Computed values

C [Fd-3m], Pd on C's site, charge +1, spin 1/2, about C3v symmetry, nucleus: C with 3 C at 1.48 to 1.51 Å and 1 Pd at 1.85 Å, 3.11 Å from the atom with the most spin, mean of 3 alike
functional: DD-PBE0 on HSE06 geometries
isotropic ¹³C hyperfine coupling a: 2.68 MHz
axial ¹³C hyperfine coupling b (A∥ = a + 2b): 3.62 MHz
net spin on the atom (in its Voronoi cell): 0.030 electrons

4H-SiC, Ga-O pair (Ga_{Si}–O_{i}), 4H polytype, charge 0, spin 1/2, on the quasi-cubic site of Si, about Cs symmetry, nucleus: C with 4 Si at 1.86 to 1.90 Å, 2.83 Å from the atom with the most spin, mean of 2 alike
functional: DD-PBE0 on HSE06 geometries
isotropic ¹³C hyperfine coupling a: 20.0 MHz
axial ¹³C hyperfine coupling b (A∥ = a + 2b): 3.89 MHz
net spin on the atom (in its Voronoi cell): 0.036 electrons